DFT (LDA) run on orthorhombic HfSnGe2O8 in Cmmm (remark: doubtful: it includes the strain energy of another functional's geometry) finished: formation enthalpy = -2.5 eV per atom
DFT-r2SCAN run on In5N2PAs2 in Imm2, (100) surface, 3.9 Å film finished: E_surf = 0.5 J m⁻²
PET-OMat-S (machine-learned potential) run on rhombohedral MgPbS2 in R-3m finished: V/N = 22 Å³/atom
DFT-r2SCAN run on Ti6PtTe2 in P-62m, (10-10) surface, 18.7 Å film finished: E_surf = 1.3 J m⁻²